Computed values

At the vdW-DF-cx level, tetragonal MnLaSi (space group P4/nmm) (remark: doubtful: it includes the strain energy of another functional's geometry) shows a formation energy from the elements of -0.5 eV atom⁻¹.
At the SevenNet-0 (machine-learned potential) level, Heusler NbCo2Al (space group Fm-3m) shows a formation energy from the elements of -0.4 eV atom⁻¹.
According to r²SCAN, cubic Pt<sub>3</sub>NiTi<sub>4</sub>Ge<sub>4</sub> (space group P-43m) has a formation energy from the elements of -0.9 eV atom⁻¹.
According to PET-MAD-S 1.6 (machine-learned potential), triclinic Zn<sub>4</sub>Mg<sub>2</sub>Se<sub>4</sub>STe (space group P1) has a formation energy from the elements of -1.0 eV atom⁻¹.